Calculated properties

Formula & Case & Theory & Ti–I distance (bond formed in the reaction) [Å] & Mayer bond order of the new Ti–I bond made by the reaction \\
\hline
first-order saddle point on the gas-phase ligand-exchange pathway from TaI$_{5}$ + TiCl$_{4}$ to TaClI$_{4}$ + TiCl$_{3}$I & elementary reaction 1 of 2 in the spin-singlet route & ωB97X-D3(BJ) & 4.49 & 0.00 \\